First-principles data

Calculations on Tl2ZnF4 [#12] with DFT-r2SCAN yield a heat of formation of -2.18 eV atom⁻¹.

With DFT-r2SCAN, we obtain for Zn2SnF6 [#162] a heat of formation of -2.48 eV atom⁻¹.